Computed values

Formula, Space group, Method, Shear modulus G [GPa], E [GPa], Poisson ratio (ν), ρ [g/cm3], Modulus of hydrostatic compression [GPa], Universal anisotropy index A^U
Cu4MgLa, F-43m, r²SCAN, 34.1, 90.7, 0.33, 7.02, 87.9, 0.16